Relaxed structures from a DFT study of In on Al's site at the Al core of the 30° Shockley partial in AlAs (F-43m)

They can include metastable forms and reference structures, such as a clean host or a free molecule. Learned potentials proposed many of the starting structures, and made any amorphous part.

The defect in the dipole's cell (Al287As288In), relaxed in r2SCAN:
576
Lattice="21.4726 -19.6914 0.9582 20.3661 19.6914 -0.876 0 0 16.0645" pbc="T T T"
As 12.511 9.399 -0.373
Al 14.845 10.211 -0.256
Al 28.772 10.251 -0.308
As 17.216 6.133 -0.206
As 24.187 6.136 -0.165
Al 19.536 6.948 -0.169
Al 26.491 6.966 -0.211
As 19.514 9.407 -0.186
As 26.468 9.414 -0.225
Al 21.834 10.227 -0.177
As 14.873 12.681 -0.234
Al 17.207 13.497 -0.159
Al 24.158 13.51 -0.17
As 21.948 2.856 -0.084
Al 24.246 3.683 -0.097
As 21.84 12.685 -0.145
As 17.263 15.96 -0.076
As 24.184 15.965 -0.093
Al 15.215 0.394 0.014
Al 22.087 0.402 0.041
Al 19.598 16.799 -0.047
Al 13.014 -2.917 0.258
Al 26.88 -2.886 0.254
As 29.334 -6.972 0.396
As 31.684 -3.628 0.409
Al 10.755 -6.301 0.462
Al 31.664 -6.122 0.491
As 10.78 -3.899 0.468
As 8.407 -7.006 0.6
Al 6.128 -2.882 0.73
Al 34.042 -2.833 0.81
As 6.18 -0.422 0.935
Al 3.932 0.429 0.979
As 34.179 -0.368 1.15
As 41.222 -0.427 1.055
Al 38.948 0.417 1.11
As 4.236 2.879 1.214
Al 6.615 3.642 1.3
As 6.658 6.118 1.386
Al 34.544 3.769 1.473
As 34.588 6.208 1.518
As 32.233 3.034 1.649
Al 9.004 6.906 1.552
Al 11.344 10.24 1.613
As 11.441 2.796 1.656
As 13.706 6.124 1.706
Al 29.938 7.045 1.687
As 29.938 9.474 1.689
As 9.603 -0.633 1.774
Al 13.759 3.657 1.777
As 20.711 6.135 1.847
As 27.657 6.154 1.79
Al 16.034 6.941 1.788
Al 23.022 6.956 1.843
As 16.022 9.405 1.762
As 22.997 9.41 1.828
Al 18.349 10.221 1.819
Al 25.31 10.234 1.792
As 18.364 12.683 1.85
As 25.308 12.684 1.821
As 18.466 2.861 1.891
As 25.412 2.86 1.919
Al 20.774 3.679 1.912
Al 27.703 3.701 1.866
Al 20.689 13.506 1.871
As 20.732 15.965 1.95
Al 23.054 16.805 1.934
As 30.07 -0.436 1.985
Al 11.806 0.367 2.006
Al 18.631 0.407 2.041
As 16.347 -0.421 2.057
As 23.238 -0.426 2.074
Al 25.525 0.406 2.065
As 18.747 -16.814 2.195
Al 21.071 -15.981 2.165
As 21.14 -13.522 2.244
As 21.077 -3.694 2.191
Al 16.45 -2.875 2.194
Al 23.387 -2.881 2.201
Al 16.535 -12.678 2.306
Al 23.469 -12.707 2.259
As 16.533 -10.229 2.335
As 23.489 -10.246 2.285
Al 18.848 -9.417 2.287
Al 25.819 -9.444 2.336
As 18.823 -6.963 2.273
As 25.807 -6.98 2.306
Al 14.195 -6.165 2.334
Al 21.137 -6.151 2.257
As 14.163 -3.716 2.273
As 28.087 -3.703 2.292
Al 30.403 -2.852 2.337
Al 32.201 0.68 2.3
Al 28.133 -6.168 2.379
Al 9.596 -3.019 2.422
As 30.495 -10.298 2.471
Al 11.907 -9.461 2.456
As 11.908 -7.037 2.47
As 32.838 -6.964 2.524
Al 7.254 -6.182 2.626
Al 35.181 -6.173 2.718
As 7.266 -3.74 2.695
As 35.236 -3.702 2.795
Al 37.594 -2.892 2.897
Al 7.554 0.331 2.9
As 2.781 -0.423 2.955
Al 0.518 0.423 3.007
As 37.799 -0.433 3.095
Al 35.51 0.386 3.16
As 7.833 2.785 3.295
As 35.663 2.859 3.428
Al 33.432 7.029 3.546
Al 10.202 3.565 3.612
As 10.184 6.061 3.586
As 12.514 9.406 3.642
Al 31.137 3.847 3.694
As 31.105 6.274 3.676
Al 12.509 6.923 3.692
Al 28.775 10.27 3.712
As 14.961 2.856 3.823
As 17.218 6.136 3.811
Al 19.537 6.951 3.848
Al 26.493 6.974 3.801
As 19.518 9.41 3.83
As 26.471 9.424 3.792
Al 14.848 10.22 3.758
Al 21.837 10.231 3.839
As 14.872 12.691 3.777
Al 24.164 13.517 3.842
As 21.946 2.859 3.936
As 28.891 2.869 3.854
Al 17.276 3.676 3.879
Al 24.246 3.685 3.918
As 24.189 6.14 3.853
As 21.846 12.688 3.869
Al 17.208 13.502 3.859
As 17.265 15.966 3.943
As 24.201 15.971 3.912
Al 15.154 0.402 4.033
Al 28.994 0.397 4.031
Al 19.603 16.802 3.974
As 12.879 -0.436 4.083
As 19.779 -0.416 4.075
As 26.701 -0.423 4.085
Al 22.076 0.404 4.068
As 22.214 -16.809 4.161
Al 17.605 -15.984 4.218
Al 24.557 -15.985 4.182
As 17.601 -3.688 4.219
As 24.575 -3.7 4.227
Al 19.904 -2.87 4.188
As 17.672 -13.525 4.295
As 24.627 -13.523 4.265
Al 19.992 -12.701 4.261
Al 26.972 -12.733 4.34
As 20.005 -10.242 4.291
Al 22.326 -9.428 4.291
As 15.349 -6.96 4.346
As 22.309 -6.969 4.271
Al 24.631 -6.16 4.299
Al 17.658 -6.141 4.281
Al 12.98 -2.889 4.263
Al 26.89 -2.876 4.267
As 26.998 -10.259 4.353
Al 15.375 -9.407 4.353
As 29.343 -6.962 4.406
As 31.701 -3.599 4.398
As 13.064 -10.225 4.46
Al 29.333 -9.448 4.456
Al 10.732 -6.197 4.464
Al 31.67 -6.1 4.496
As 10.716 -3.769 4.452
As 8.409 -6.984 4.616
Al 6.149 -2.867 4.737
Al 34.083 -2.869 4.806
As 6.235 -0.409 4.863
Al 3.974 0.423 4.947
Al 32.288 0.677 4.904
As 41.226 -0.425 5.093
Al 38.943 0.414 5.133
As 34.422 -0.45 5.201
As 4.251 2.876 5.216
Al 6.634 3.629 5.295
As 6.666 6.111 5.387
Al 34.577 3.778 5.455
As 34.602 6.216 5.523
Al 9.008 6.909 5.563
Al 11.345 10.244 5.626
As 9.457 -0.55 5.735
As 11.436 2.806 5.683
As 32.292 3.007 5.665
As 13.707 6.128 5.724
Al 29.946 7.046 5.696
As 29.938 9.483 5.71
Al 13.747 3.66 5.799
Al 27.71 3.706 5.839
As 27.662 6.161 5.802
Al 16.033 6.944 5.804
As 16.024 9.409 5.777
As 22.996 9.413 5.845
Al 18.352 10.225 5.835
Al 25.309 10.24 5.808
As 25.308 12.69 5.837
As 18.457 2.862 5.911
As 25.419 2.864 5.93
Al 20.767 3.679 5.929
As 20.708 6.136 5.865
Al 23.02 6.959 5.858
As 18.372 12.687 5.864
Al 20.699 13.512 5.886
Al 23.083 16.811 5.946
As 30.306 -0.358 6.034
As 20.753 15.972 5.964
As 16.289 -0.411 6.083
As 23.255 -0.421 6.089
Al 11.635 0.355 6.055
Al 18.589 0.407 6.06
Al 25.548 0.41 6.071
As 18.75 -16.815 6.206
Al 21.075 -15.983 6.18
As 21.082 -3.69 6.207
Al 16.417 -2.865 6.213
Al 23.393 -2.877 6.215
As 21.145 -13.523 6.26
Al 16.545 -12.67 6.315
Al 23.473 -12.705 6.275
As 16.539 -10.222 6.348
As 23.497 -10.242 6.301
Al 18.853 -9.411 6.302
Al 25.827 -9.434 6.347
As 18.827 -6.958 6.287
As 25.823 -6.966 6.319
Al 21.141 -6.146 6.272
As 14.12 -3.686 6.295
As 28.126 -3.676 6.298
Al 30.447 -2.808 6.332
Al 14.173 -6.136 6.353
Al 28.152 -6.148 6.388
Al 9.543 -2.849 6.437
As 30.497 -10.294 6.484
Al 11.888 -9.398 6.472
As 11.866 -6.954 6.492
As 32.837 -6.958 6.534
Al 7.25 -6.167 6.64
Al 35.184 -6.186 6.74
As 7.263 -3.733 6.706
As 35.241 -3.718 6.82
Al 37.596 -2.894 6.919
Al 7.547 0.372 6.871
As 2.861 -0.417 6.969
Al 0.576 0.418 7.024
As 37.811 -0.434 7.142
Al 35.553 0.45 7.178
As 7.81 2.819 7.319
As 35.688 2.898 7.436
Al 33.436 7.033 7.539
Al 10.182 3.58 7.622
As 10.18 6.072 7.604
Al 31.115 3.802 7.652
As 31.12 6.236 7.679
Al 12.508 6.924 7.709
As 12.514 9.408 7.658
Al 28.774 10.285 7.726
As 14.947 2.856 7.843
As 17.212 6.135 7.829
Al 26.493 6.978 7.811
As 19.517 9.412 7.847
As 26.473 9.43 7.807
Al 14.85 10.214 7.776
As 14.879 12.683 7.795
As 21.946 2.86 7.948
As 28.866 2.898 7.863
Al 17.265 3.674 7.899
Al 24.246 3.69 7.924
As 24.189 6.144 7.867
Al 19.533 6.951 7.865
Al 21.837 10.235 7.856
As 21.85 12.693 7.888
Al 17.214 13.5 7.875
Al 24.171 13.523 7.861
As 24.215 15.98 7.937
Al 29.047 0.454 7.981
As 17.276 15.964 7.959
Al 19.617 16.8 7.988
As 12.78 -0.419 8.133
As 19.774 -0.416 8.075
As 26.763 -0.416 8.083
Al 15.081 0.401 8.071
Al 22.072 0.405 8.07
As 22.228 -16.811 8.174
Al 17.636 -15.971 8.233
Al 24.57 -15.991 8.188
As 17.593 -3.687 8.224
As 24.594 -3.691 8.238
Al 19.897 -2.871 8.198
As 17.682 -13.515 8.308
As 24.634 -13.527 8.278
Al 20.002 -12.695 8.276
Al 26.976 -12.731 8.341
As 20.013 -10.237 8.304
Al 22.334 -9.423 8.305
As 22.318 -6.963 8.284
Al 24.641 -6.154 8.312
Al 17.653 -6.14 8.29
Al 12.934 -2.864 8.298
Al 26.914 -2.874 8.271
As 26.999 -10.257 8.363
Al 15.372 -9.404 8.36
As 15.343 -6.957 8.35
As 29.342 -6.963 8.421
As 31.688 -3.615 8.413
As 13.058 -10.217 8.454
Al 29.333 -9.448 8.469
Al 10.692 -6.097 8.503
Al 31.669 -6.116 8.513
As 10.632 -3.642 8.509
As 8.4 -6.967 8.636
Al 6.174 -2.876 8.755
Al 34.053 -2.905 8.813
As 6.359 -0.419 8.891
Al 4.067 0.414 8.977
As 34.32 -0.431 9.136
As 41.26 -0.428 9.103
Al 38.984 0.421 9.147
As 4.255 2.876 9.234
Al 6.616 3.671 9.305
As 6.66 6.141 9.402
Al 34.607 3.791 9.464
As 34.597 6.222 9.527
Al 32.256 0.675 9.557
Al 9.007 6.915 9.581
Al 11.346 10.242 9.645
As 11.403 2.79 9.697
As 32.279 3.05 9.679
As 13.697 6.116 9.743
Al 29.948 7.039 9.692
As 29.94 9.475 9.713
Al 13.727 3.643 9.819
As 27.66 6.166 9.815
Al 16.025 6.937 9.823
As 16.02 9.404 9.797
Al 25.309 10.242 9.823
As 18.456 2.86 9.924
As 25.411 2.863 9.94
Al 20.765 3.679 9.941
Al 27.692 3.716 9.863
As 20.707 6.136 9.88
Al 23.018 6.959 9.873
As 22.996 9.414 9.86
Al 18.348 10.222 9.852
As 18.37 12.686 9.884
As 25.31 12.693 9.859
Al 20.697 13.511 9.904
As 20.753 15.972 9.985
Al 23.083 16.813 9.966
As 16.297 -0.417 10.078
As 23.261 -0.423 10.082
As 30.196 -0.41 10.091
Al 18.592 0.405 10.061
Al 25.554 0.41 10.059
As 18.765 -16.811 10.226
Al 21.091 -15.983 10.196
As 21.084 -3.691 10.212
Al 16.413 -2.87 10.222
Al 23.396 -2.879 10.222
Al 11.59 0.348 10.164
As 21.151 -13.522 10.275
Al 16.549 -12.671 10.327
Al 23.479 -12.706 10.288
As 23.498 -10.243 10.316
Al 18.854 -9.413 10.313
As 18.828 -6.96 10.294
As 25.821 -6.97 10.335
Al 21.142 -6.147 10.282
As 14.116 -3.695 10.298
As 28.119 -3.684 10.32
As 16.538 -10.224 10.355
Al 25.829 -9.438 10.362
Al 28.15 -6.159 10.408
Al 14.173 -6.142 10.362
Al 30.454 -2.878 10.377
As 30.496 -10.289 10.502
Al 11.888 -9.402 10.469
As 11.864 -6.958 10.48
As 32.838 -6.96 10.554
Al 9.561 -2.843 10.629
Al 7.254 -6.163 10.668
As 7.27 -3.726 10.747
Al 35.185 -6.189 10.75
As 35.238 -3.716 10.825
Al 37.596 -2.898 10.926
As 2.877 -0.414 10.976
Al 0.584 0.416 11.039
Al 7.49 0.402 10.96
As 37.785 -0.429 11.119
Al 35.53 0.466 11.165
As 9.646 -0.524 11.275
As 7.769 2.853 11.328
As 35.676 2.908 11.458
Al 10.154 3.567 11.636
As 10.173 6.064 11.623
Al 33.442 7.023 11.555
Al 31.074 3.831 11.699
As 31.112 6.254 11.687
Al 12.501 6.917 11.727
As 12.512 9.402 11.676
Al 28.775 10.263 11.739
As 17.212 6.131 11.845
Al 26.489 6.975 11.828
As 26.47 9.423 11.821
Al 14.844 10.217 11.794
As 14.869 12.691 11.817
As 14.952 2.841 11.857
As 28.842 2.893 11.885
Al 17.266 3.671 11.914
Al 24.24 3.687 11.94
As 24.187 6.141 11.88
Al 19.533 6.948 11.881
As 19.515 9.407 11.863
Al 21.835 10.23 11.872
As 21.846 12.688 11.905
Al 17.206 13.502 11.89
Al 24.165 13.517 11.88
Al 28.956 0.453 12.05
As 21.944 2.857 11.959
As 17.261 15.969 11.976
As 24.203 15.974 11.96
Al 19.603 16.803 12.002
As 19.787 -0.419 12.073
As 26.698 -0.432 12.095
Al 15.166 0.387 12.102
Al 22.08 0.403 12.07
As 22.228 -16.813 12.196
Al 17.637 -15.971 12.249
Al 24.569 -15.993 12.207
As 17.602 -3.694 12.227
Al 19.904 -2.873 12.206
As 12.895 -0.443 12.168
As 17.678 -13.514 12.324
As 24.632 -13.529 12.295
Al 20.001 -12.697 12.29
As 20.008 -10.239 12.318
Al 22.331 -9.428 12.32
As 22.311 -6.968 12.299
Al 24.633 -6.164 12.328
Al 17.658 -6.146 12.299
As 24.579 -3.701 12.252
Al 12.977 -2.89 12.329
Al 26.897 -2.891 12.294
Al 26.971 -12.726 12.364
As 26.995 -10.255 12.384
As 13.063 -10.233 12.449
Al 15.376 -9.414 12.372
As 15.35 -6.968 12.354
As 29.338 -6.966 12.443
Al 29.331 -9.451 12.489
Al 10.731 -6.201 12.541
Al 31.669 -6.126 12.537
As 31.693 -3.622 12.455
As 10.708 -3.776 12.575
As 8.408 -6.992 12.652
Al 6.155 -2.874 12.779
Al 34.073 -2.926 12.842
As 6.275 -0.412 12.947
Al 4.004 0.42 13.025
As 41.22 -0.421 13.102
As 34.449 -0.483 13.16
Al 38.929 0.418 13.164
As 4.24 2.878 13.262
Al 6.601 3.675 13.33
As 6.654 6.142 13.428
Al 34.614 3.811 13.506
As 34.604 6.24 13.552
Al 9.003 6.912 13.598
In 32.242 0.648 13.744
As 11.387 2.755 13.707
As 32.266 3.192 13.717
Al 29.942 7.028 13.723
As 29.94 9.46 13.729
Al 11.344 10.239 13.662
Al 13.724 3.618 13.83
As 13.69 6.097 13.757
As 27.653 6.162 13.831
Al 16.02 6.928 13.837
As 16.016 9.396 13.811
Al 25.306 10.228 13.841
As 18.468 2.86 13.937
Al 27.676 3.716 13.897
As 20.71 6.134 13.895
Al 23.021 6.954 13.89
As 22.993 9.407 13.876
Al 18.344 10.217 13.867
As 18.364 12.68 13.896
As 25.3 12.676 13.874
Al 20.69 13.506 13.918
As 25.398 2.86 13.956
Al 20.775 3.679 13.958
As 20.737 15.966 13.997
Al 23.062 16.808 13.982
As 30.009 -0.493 14.115
As 16.376 -0.429 14.096
As 23.234 -0.428 14.098
Al 11.6 0.31 14.139
Al 18.649 0.407 14.08
Al 25.518 0.406 14.087
As 18.748 -16.814 14.246
Al 21.078 -15.986 14.213
As 21.078 -3.694 14.228
Al 16.452 -2.882 14.239
Al 23.388 -2.883 14.24
As 21.141 -13.526 14.292
Al 16.553 -12.662 14.348
Al 23.471 -12.712 14.305
As 23.488 -10.25 14.333
Al 18.854 -9.411 14.33
As 18.825 -6.959 14.311
Al 21.139 -6.149 14.299
As 14.165 -3.727 14.313
As 28.083 -3.715 14.343
As 16.539 -10.218 14.373
Al 25.819 -9.449 14.384
As 25.804 -6.985 14.354
Al 14.198 -6.173 14.379
Al 28.131 -6.181 14.43
Al 30.415 -2.921 14.414
As 30.494 -10.293 14.521
Al 11.908 -9.471 14.487
As 11.912 -7.048 14.497
As 32.835 -6.966 14.576
Al 9.564 -3.023 14.639
Al 7.245 -6.198 14.679
Al 35.178 -6.181 14.781
As 7.24 -3.761 14.762
As 35.223 -3.708 14.877
Al 37.582 -2.896 14.952
As 2.816 -0.418 14.999
Al 0.54 0.42 15.047
Al 7.349 0.404 15.025
As 37.761 -0.43 15.164
As 9.537 -0.626 15.258
Al 35.49 0.441 15.281
As 7.774 2.836 15.347
As 35.661 2.897 15.492
As 10.173 6.057 15.637
Al 33.437 7.011 15.594
Al 10.171 3.562 15.655
As 31.101 6.264 15.725
Al 12.502 6.914 15.739
Al 31.067 3.841 15.773
As 14.965 2.844 15.867
As 28.833 2.889 15.896
Al 17.279 3.674 15.925
As 12.964 -0.465 16.097
As 19.798 -0.42 16.112
As 26.649 -0.433 16.118
Al 28.906 0.443 16.094
As 22.216 -16.811 16.213
Al 24.557 -15.988 16.231
Al 19.913 -2.874 16.23
Al 17.617 -15.975 16.272
As 17.671 -13.517 16.345
As 24.625 -13.526 16.314
Al 19.992 -12.699 16.309
As 20.002 -10.241 16.337
Al 22.324 -9.43 16.338
As 22.303 -6.971 16.317
Al 24.625 -6.166 16.348
Al 17.664 -6.149 16.324
As 17.614 -3.697 16.257
As 24.566 -3.705 16.272
Al 26.968 -12.735 16.392
As 26.993 -10.262 16.405
Al 15.378 -9.42 16.397
As 15.359 -6.974 16.385
As 13.068 -10.248 16.49
Al 29.328 -9.455 16.507
